compound & space group & functional & result \\
\hline
(11-21)-oriented hexagonal Ti5Si3C surface & P63/mcm, No. 193 & DFT-r2SCAN & γ_surf 2.41 J/m^2 \\
monoclinic La2Al7 & C2/m, No. 12 & DFT-r2SCAN & modulus of rigidity 54 GPa; elastic modulus 129 GPa \\
orthorhombic LiGe2N3 & Cmc21, No. 36 & DFT-r2SCAN & formation energy -0.45 eV atom⁻¹ \\
triclinic silver manganese phosphate & P-1, No. 2 & r²SCAN+U & formation energy -2.01 eV atom⁻¹ \\
orthorhombic Ti2Si3 & Fmmm, No. 69 & RPBE & hydrogen adsorption energy calculated with the RPBE functional -0.21 eV \\
Sc3Mo2Ge3 & P63/mcm & DFT-r2SCAN & mean energy for a set of vacant lattice sites 2.38 eV \\
rhombohedral Sc2Co3Al & R-3m, No. 166 & r²SCAN+rVV10 & modulus of rigidity 54 GPa; elastic modulus 141 GPa \\
cubic Au2TiAl & Fm-3m, No. 225 & r²SCAN+rVV10 & volume per atom 16.3 Å³/atom \\